Task: estimate the PBEsol result for MnFeAu4Ag12 [No. 2].
Answer: density of electronic states g(E) within roughly 0.4 eV on either side of the Fermi level 0.441 states/eV per atom, spin polarization near E_F -37.76 %, Voigt–Reuss–Hill shear modulus 36.76 GPa, Hill Young's modulus E_H 100.9 GPa, highest phonon frequency at q = 0 for the cell used in the calculation 186.6 cm^-1 and largest atomic spin magnetic moment 4.093 μ_B

Task: estimate the PBEsol result for a neutral zirconium-on-rhodium antisite defect in Zr2MoRh [No. 225] (32-atom cell, chemical potentials of the pure elements).
Answer: E_f 1.87 eV

Q: What does r2SCAN+SOC give for HfCuZn [No. 187]?
A: The E_form is -0.19 eV/atom.

Task: estimate the LDA result for a neutral vacancy on the tellurium sublattice (site 1 of 4) in a sheet of rhenium ditelluride (ReTe2) (supercell of 36 atoms, under tellurium-rich conditions) (remark: doubtful: it includes the strain energy of another functional's geometry).
Answer: E_f 3.03 eV

Q: What does vdW-DF3-opt1 give for a neutral vacancy on the phosphorus sublattice in NaInP [No. 12] (36-atom cell, chemical potentials of the pure elements) (remark: doubtful: it includes the strain energy of another functional's geometry)?
A: The E_f is 1.35 eV.

Task: estimate the r2SCAN+SOC result for the (110) surface of MnP-type PdGe [Pnma] (6.1 Å film).
Answer: E_vac − E_F 4.61 eV

Q: What does vdW-DF-cx give for a lead atom occupying a tin lattice site (site 1 of 2) in MgZnSn2As4 [No. 82] (1-in-10 replacement) (remark: doubtful: it includes the strain energy of another functional's geometry)?
A: The substitution energy E_sub is 0.73 eV.

Q: What does r2SCAN+D3(BJ) give for a cadmium atom occupying an aluminum lattice site (site 2 of 4) in Al2TeSe [No. 156] (1-in-16 replacement)?
A: The lattice parameter a is 3.950 Å, the c-axis lattice parameter is 16.47 Å, the average distance from the impurity site to the 4 nearest atoms is 2.650 Å and the relative variation of the volume per atom is -0.466 %.